Simulation summary

Within PBEsol, KSrBiBr6 (P312) (remark: doubtful) is found to have a hole conductivity effective mass (directional harmonic mean) of 3.818 m_0. Within OFR2, Ga4AlN5 (I4/m, #87) is found to have a hole conductivity effective mass (directional harmonic mean) of 0.570 m_0.